compound  space group  case  theory  remark  surface formation energy [J/m²]
HfAuZn4  P6/mmm  (11-20) surface, 4.3 Å film  HISS  doubtful: it includes the strain energy of another functional's geometry  1.21